Calculated properties

Task: estimate the transition-state theory on HSE06-D3(BJ)//r2SCAN+rVV10 result for (1-ethyl-1,4-cyclohexadiene)(ethylbenzene)ruthenium adsorbed on pristine amorphous Al2O3 (lateral cell area 1.11 nm², under 10 Pa of gas) (remark: not checked against measurements; crowded by its periodic images; includes a rearrangement of the surface; one patch of a glass that a learned potential made).
Answer: log10 of the equilibrium fractional coverage by the intact molecule, ignoring reactions (250 °C) 0.0